Simulation summary

compound	system	theory	remark	result
anatase TiO2 supercell of 8 formula units with 2 In and 1 Mo substituting for Ti	minimum-energy configuration among those examined, symmetry P1, at zero applied stress, ideal anatase axes ordered a ≤ b	LDA	the same calculation in PBEsol on the r2SCAN+rVV10 structure missed its lab check	optical permittivity along a 6.18; optical permittivity along b 5.92; optical permittivity along c 5.75
InGaZnO4 in the amorphous phase	Zn atom (neighbours O at 1.95, 1.99, 2.05 and 2.13 Å; H at 1.69 Å; nearest metal Ga at 2.89 Å; 1.69 Å from the defect) at interstitial H (charge -1; as H on metal; nearest metals Zn at 1.7 Å, In at 1.8 Å, Ga at 2.9 Å, Zn at 3.0 Å and In at 3.2 Å)	LAK on r2SCAN geometries	such values missed their lab check; a learned potential made the glass; usually not the lowest form at this charge; includes a lasting rearrangement of the glass	quadrupole coupling C_Q of ⁶⁷Zn 16.4 MHz; field-gradient asymmetry η 0.47
EtCOOH adsorbed on W(110), with half a layer of O in threefold hollows (2×1)	molecular adsorbate, areal density 0.88 nm⁻²	vdW-DF2	not checked against measurements	adsorption energy (negative if bound) -0.92 eV
monoclinic HfO2	interstitial Fe atom (Fe_i), q = +3, S = 3/2, n_def = 1×10²⁰ cm⁻³, without phonon–carrier scattering, orientational average	PBEsol (partly with r2SCAN force constants) + T-matrix and Boltzmann transport	the same calculation in r2SCAN missed its lab check on dopants that give free carriers; the defect's scattering is probably a little low; leaves out scattering by the defect's spin or reorientation; the host's anharmonic force constants fit less well than usual	lattice thermal conductivity at 300 K (free paths limited by boundaries to 20 nm) 4.42 W/(m K); lattice thermal conductivity at 300 K (free paths limited by boundaries to 100 nm) 6.57 W/(m K); lattice thermal conductivity at 300 K (free paths limited by boundaries to 1000 nm) 9.07 W/(m K)
nitrogen-on-oxygen substitutional defect in Ga2O3 (amorphous)	O site originally coordinated by three Ga atoms at 1.85, 1.85 and 1.96 Å	HSE06 (relaxed in HSE06)	a learned potential made the glass; not checked against measurements, and a related check on crystals missed; one site in one model	effective correlation energy U 0.29 eV
hydroxylated wurtzite ZnO(0001) carrying 5.6 μ-OH per nm², after 3.7 HCl per nm² were adsorbed	surface area of 1.08 nm² per cell	r2SCAN+rVV10	a rebuilt layer, which a real surface needn't reach; from a provisional projection; the polar slab has an unscreened field	mean ICOHP of the intact back bonds to O before the modification (surface Zn bonded to 1 Cl of the added atoms) -1.96 eV; mean ICOHP of the intact back bonds to O after the modification (surface Zn bonded to 1 Cl of the added atoms) -1.93 eV
NH2NH adsorbed on ethylbenzene-precovered Mo(110) (1.7 PhEt/nm²)	1.75 nm² cell, PhEt: ethylbenzene	optB88-vdW//rev-vdW-DF2	the same calculation in rev-vdW-DF2 missed its lab check on clean surfaces; the search may have missed a lower arrangement of the layer; the clean surface's cell may differ in width	change in adsorption energy from the clean surface (positive if weaker) 0.24 eV
monoclinic (P21/c) ZrO2 with La on 12.5% of the cation sites, Si on 6.25% of the cation sites and compensating vacancies on 3.12% of the O sites	stress-free, one quasi-random Zr26La4Si2O62 cell	LDA	-	mean static permittivity (at fixed strain) 20.2; lowest principal static permittivity (at fixed strain) 18.0; middle principal static permittivity (at fixed strain) 20.3; highest principal static permittivity (at fixed strain) 22.3